DFT-LDA run on A15 PbV3 in #223 finished: DOS within ~0.2 eV of EF = 1.416 states/eV per atom
PET-MAD-S 1.6+D3(BJ) (machine-learned potential) run on CaGeF4 in #129 finished: volume per atom = 13.1 Å³/atom
PET-OMat-S (machine-learned potential) run on B2SbAs in #115, on the lattice of B2SbP finished: c44 = 125.7 GPa, polycrystalline Poisson's ratio ν (Hill average) = 0.223, longitudinal wave speed cL in a polycrystal = 6.898 km/s, isotropic aggregate VS = 4.117 km/s, Debye temperature from elastic constants = 552.5 K
PBE+D3(BJ) run on As3SbSe3Te3 in #6 finished: calculated electronic band gap = 0.00 eV
MACE-MPA-0 (machine-learned potential) run on InCu2AlO4 in #12 finished: bulk modulus B0 = 141 GPa
GW (G0W0@LDA) run on zinc-blende ZnS, +2% biaxial strain in the (111) plane, other dimensions held finished: calculated electronic band gap = 2.89 eV [experiment: unstrained ZnS (β, F-43m): band gap = 3.6 eV (0 K)]
PET-MAD-S 1.6 (machine-learned potential) run on ZnSiP2 in Pmm2 finished: volume per atom = 18.9 Å³/atom
PET-OMat-S (machine-learned potential) run on AlInScN3 in #156 finished: G_VRH = 114.5 GPa, VRH-averaged elastic modulus E = 286.7 GPa, c11 = 360.5 GPa, c12 = 128.8 GPa, c13 = 84.15 GPa, c33 = 415.4 GPa